Within MEAM (force field), MoPt2 in Immm (-0.5% uniaxial strain along [100]) (remark: without LO-TO splitting) is found to have a highest zone-center phonon of 207 cm-1.
Within r²SCAN, Sc3InO in #221 is found to have a density of states within about 0.2 eV of the Fermi level of 0.653 states/eV per atom, a Drude plasma energy (mean over directions) of 3.440 eV and a resistivity times mean free path, ρλ (mean over directions) of 14.78 10⁻¹⁶ Ω m².